Calculated properties

compound & space group & method & enthalpy of formation [eV per atom] \\
\hline
SrHI3O9 & P21/c & HSEsol & -0.87 \\
Rb$_{3}$Ti$_{3}$O(PO$_{4}$)$_{3}$(P$_{2}$O$_{7}$) & Pca2$_{1}$ & PBEsol & -2.61 \\